{"formula": "Ca5Ga4Al", "sg": "P4/mmm", "xc": "r2SCAN", "imaginary part of the dielectric constant due to interband transitions at 3 eV": 9.1, "imaginary part of the dielectric constant due to interband transitions at 5 eV": 4.1}
{"formula": "tantalum platinum selenide TaPt2Se3", "sg": "P21/m", "xc": "r2SCAN+rVV10", "imaginary part of the dielectric constant due to interband transitions at 0.5 eV": 11, "imaginary part of the dielectric constant due to interband transitions at 0.75 eV": 12, "imaginary part of the dielectric constant due to interband transitions at 1 eV": 16, "imaginary part of the dielectric constant due to interband transitions at 1.25 eV": 14, "imaginary part of the dielectric constant due to interband transitions at 1.5 eV": 9.7, "imaginary part of the dielectric constant due to interband transitions at 2 eV": 10}
{"formula": "Sc-Pd-Ag compound ScPd6Ag", "sg": "P4/mmm", "xc": "r2SCAN", "imaginary part of the dielectric constant due to interband transitions at 0.5 eV": 91, "imaginary part of the dielectric constant due to interband transitions at 0.75 eV": 45, "imaginary part of the dielectric constant due to interband transitions at 1 eV": 27, "imaginary part of the dielectric constant due to interband transitions at 1.25 eV": 22, "imaginary part of the dielectric constant due to interband transitions at 1.5 eV": 18, "imaginary part of the dielectric constant due to interband transitions at 2 eV": 18}
{"formula": "Y-Co-Ir-Al compound Y2CoIrAl", "sg": "Imm2", "xc": "r2SCAN", "imaginary part of the dielectric constant due to interband transitions at 0.5 eV": 59, "imaginary part of the dielectric constant due to interband transitions at 0.75 eV": 44, "imaginary part of the dielectric constant due to interband transitions at 1 eV": 31, "imaginary part of the dielectric constant due to interband transitions at 1.25 eV": 23, "imaginary part of the dielectric constant due to interband transitions at 1.5 eV": 20, "imaginary part of the dielectric constant due to interband transitions at 2 eV": 19}
{"formula": "Pd2TiGe", "sg": "I4/mmm", "xc": "r2SCAN", "imaginary part of the dielectric constant due to interband transitions at 0.5 eV": 38, "imaginary part of the dielectric constant due to interband transitions at 0.75 eV": 38, "imaginary part of the dielectric constant due to interband transitions at 1 eV": 50, "imaginary part of the dielectric constant due to interband transitions at 1.25 eV": 27, "imaginary part of the dielectric constant due to interband transitions at 1.5 eV": 27, "imaginary part of the dielectric constant due to interband transitions at 2 eV": 29}
{"formula": "vanadium silicide V3Si2", "sg": "P4/mbm", "xc": "r2SCAN", "imaginary part of the dielectric constant due to interband transitions at 0.5 eV": 57, "imaginary part of the dielectric constant due to interband transitions at 0.75 eV": 46, "imaginary part of the dielectric constant due to interband transitions at 1 eV": 38, "imaginary part of the dielectric constant due to interband transitions at 1.25 eV": 31, "imaginary part of the dielectric constant due to interband transitions at 1.5 eV": 27, "imaginary part of the dielectric constant due to interband transitions at 2 eV": 21}
{"formula": "Na-Ag-In compound Na3AgIn2", "sg": "Fd-3m", "xc": "r2SCAN", "imaginary part of the dielectric constant due to interband transitions at 3 eV": 8.5, "imaginary part of the dielectric constant due to interband transitions at 5 eV": 2.0}
{"formula": "Ag2Au6In", "sg": "C2/m", "xc": "r2SCAN", "imaginary part of the dielectric constant due to interband transitions at 0.5 eV": 118, "imaginary part of the dielectric constant due to interband transitions at 0.75 eV": 43, "imaginary part of the dielectric constant due to interband transitions at 1 eV": 20, "imaginary part of the dielectric constant due to interband transitions at 1.25 eV": 10, "imaginary part of the dielectric constant due to interband transitions at 1.5 eV": 6.1, "imaginary part of the dielectric constant due to interband transitions at 2 eV": 4.0}
{"formula": "Ni3Zn", "sg": "Cmmm", "xc": "r2SCAN", "imaginary part of the dielectric constant due to interband transitions at 0.5 eV": 66, "imaginary part of the dielectric constant due to interband transitions at 0.75 eV": 47, "imaginary part of the dielectric constant due to interband transitions at 1 eV": 43, "imaginary part of the dielectric constant due to interband transitions at 1.25 eV": 32, "imaginary part of the dielectric constant due to interband transitions at 1.5 eV": 26, "imaginary part of the dielectric constant due to interband transitions at 2 eV": 19}
{"formula": "Y-Ni-Rh-Sn compound YNiRhSn", "sg": "F-43m", "xc": "r2SCAN", "imaginary part of the dielectric constant due to interband transitions at 3 eV": 7.7, "imaginary part of the dielectric constant due to interband transitions at 5 eV": 12}
{"formula": "Ba-Ag compound BaAg3", "sg": "R-3m", "xc": "r2SCAN", "imaginary part of the dielectric constant due to interband transitions at 3 eV": 4.8, "imaginary part of the dielectric constant due to interband transitions at 5 eV": 4.3}
{"formula": "strontium magnesium germanide SrMg2Ge2", "sg": "I4/mmm", "xc": "r2SCAN", "imaginary part of the dielectric constant due to interband transitions at 3 eV": 14, "imaginary part of the dielectric constant due to interband transitions at 5 eV": 6.8}
{"formula": "Ca-Ag-Ga compound Ca2Ag2Ga", "sg": "C2/m", "xc": "r2SCAN", "imaginary part of the dielectric constant due to interband transitions at 0.5 eV": 93, "imaginary part of the dielectric constant due to interband transitions at 0.75 eV": 52, "imaginary part of the dielectric constant due to interband transitions at 1 eV": 33, "imaginary part of the dielectric constant due to interband transitions at 1.25 eV": 21, "imaginary part of the dielectric constant due to interband transitions at 1.5 eV": 17, "imaginary part of the dielectric constant due to interband transitions at 2 eV": 13}
{"formula": "YNi2Al", "sg": "P63/mmc", "xc": "r2SCAN", "imaginary part of the dielectric constant due to interband transitions at 0.5 eV": 57, "imaginary part of the dielectric constant due to interband transitions at 0.75 eV": 34, "imaginary part of the dielectric constant due to interband transitions at 1 eV": 18, "imaginary part of the dielectric constant due to interband transitions at 1.25 eV": 15, "imaginary part of the dielectric constant due to interband transitions at 1.5 eV": 16, "imaginary part of the dielectric constant due to interband transitions at 2 eV": 15}
{"formula": "Hf2GeSb", "sg": "P63/mmc", "xc": "r2SCAN", "imaginary part of the dielectric constant due to interband transitions at 3 eV": 12, "imaginary part of the dielectric constant due to interband transitions at 5 eV": 13}
{"formula": "Mg2RhAl6", "sg": "P-3m1", "xc": "r2SCAN", "imaginary part of the dielectric constant due to interband transitions at 0.5 eV": 64, "imaginary part of the dielectric constant due to interband transitions at 0.75 eV": 50, "imaginary part of the dielectric constant due to interband transitions at 1 eV": 51, "imaginary part of the dielectric constant due to interband transitions at 1.25 eV": 44, "imaginary part of the dielectric constant due to interband transitions at 1.5 eV": 41, "imaginary part of the dielectric constant due to interband transitions at 2 eV": 27}